Simulation summary

Task: estimate the TASK result for interstitial O near the interface of SiO2 on the polar faces of 4H-SiC (model 3) (1.0 Å into the amorphous SiO2 from interface 1, the Si face, (0001), of 4H-SiC against SiO2, bonded to 2 Si at charge 0, bonded to 2 Si at charge -2) (remark: one site in one model; one charge is only metastable; the defect moves or rebonds away from this site; the same calculation in HSE06 missed its lab check).
Answer: defect level (0/-2) above E_V of 4H-SiC 3.27 eV